Simulation summary

| compound | symmetry | system | functional | E_vac − E_CBM [eV] |
|---|---|---|---|---|
| Li6O(PO4)Br | F-43m | (110) surface, ending in 2 Li over O, from the bulk band edges | DFT (r2SCAN) | 0.00 |
| GeSbTe₃ (0001) surface | R3̄, No. 148 | terminated by 3 Te over Ge, from the bulk band edges | hybrid DFT (HSE06) | 4.27 |
| InSb₂S₄F (001) surface | C2/m, No. 12 | terminated by S over In, from the bulk band edges | hybrid DFT (HSE06) | 4.30 |
| La2NiScO6 | P21/c | (111) surface, ending in 4 O over O, from the bulk band edges | r2SCAN+U | 5.09 |
| SrAl2O4 | P21 | (100) surface, ending in O over 2 O, from the bulk band edges | hybrid DFT (HSE06) | 1.42 |
| GaInAsP (011̄8) surface | R3m, No. 160 | terminated by GaAs over InP, from the bulk band edges | hybrid DFT (HSE06) | 4.40 |
| BaSrTiSe4 | P21/m | (001) surface, ending in Ba over Se, from the bulk band edges | r2SCAN+rVV10 | 1.95 |
| La₂Se₂S (010) surface | Cmc2₁, No. 36 | terminated by Se over La, from the bulk band edges | r2SCAN+rVV10 | 4.68 |
| stannite SnMgCu₂S₄ (001) surface | - | terminated by a half layer of Cu over 2 S, from the bulk band edges | hybrid DFT (HSE06) | 4.15 |
| ordered Mg₀.₅Zn₀.₅O (102) surface | I4̄2d, No. 122 | terminated by MgZnO₂ over MgZnO₂, from the bulk band edges | hybrid DFT (HSE06) | 3.11 |
| PdMgO₃ (101̄1) surface | R3c, No. 161 | terminated by O over Mg, O and Pd, from the bulk band edges | DFT (r2SCAN) | 5.24 |
| delafossite LaCuO2 | R-3m | (01-12) surface, ending in O over LaCu, from the bulk band edges | hybrid DFT (HSE06) | 1.44 |
| MgCo2S4 | Fd-3m | (100) surface, ending in half a plane of Mg over 2 S, from the bulk band edges | hybrid DFT (HSE06) | 4.87 |
| Zn₄P₆N₁₂Se (100) surface | I4̄3m, No. 217 | terminated by 4 N over 2 Zn, from the bulk band edges | hybrid DFT (HSE06) | 1.77 |
| BiCr₃B₄O₁₂ (011̄2) surface | R32, No. 155 | terminated by O over BiBO (out of BiCrB₂O₂) and O, from the bulk band edges | hybrid DFT (HSE06) | 1.86 |
| tetragonal CdCu₂GeSe₄ (110) surface | - | terminated by CdGeSe₂ over Se, from the bulk band edges | hybrid DFT (HSE06) | 4.76 |